Simulation summary

Task: estimate the B3LYP result for MgAu2O4 [I4_1/a].
Answer: formation energy -0.9 eV/atom